The reaction C3H9OSi* + H* → C3H10OSi at a full inhibitor layer of hexamethyldisilazane (bound by SiMe3(NHSiMe3) + H* → SiC3H9* + SiC3H11N; 2.8 per nm²) on amorphous SiO2 with 4.1 OH per nm² (1.45 nm² cell) was studied in transition-state theory on HSE06-D3(BJ)//r2SCAN+rVV10 (remark: r2SCAN+rVV10 missed its lab check on layers' densities and losses; one patch of a glass that a learned potential made; the slab has a lower form; with estimated vibrations), where its k<sub>B</sub> T² d ln k<sub>des</sub>/dT for the gaseous product at 250 °C equals 0.63 eV and its 250 °C desorption rate constant of the gaseous product, as log10(k/s⁻¹) equals 11.3.